crystal  system  functional  remark  result
the reaction HCl* → Cl* + H* on Co/Si-terminated CoSi(100)  -  r2SCAN+rVV10//rev-vdW-DF2  not checked against measurements; the slab's lower magnetic state isn't used  reaction energy (each species adsorbed separately) -0.99 eV
amorphous Si3N4 with 4.3 NH2 and 4.3 NH per nm²  reaction N-H* + Ru(C6H6)(chd) → N-Ru(C6H6)(chd·H)* (Ru(C6H6)(chd) = (benzene)(1,3-cyclohexadiene)ruthenium), 1.16 nm² cell  ωB97M-V//r2SCAN+rVV10  not checked against measurements; its edge-sharing tetrahedra may be unusually reactive; one patch of a glass that a learned potential made; other bonds change too; the slab has a lower form  reaction energy (from the separated reactants to the adsorbed products) 0.07 eV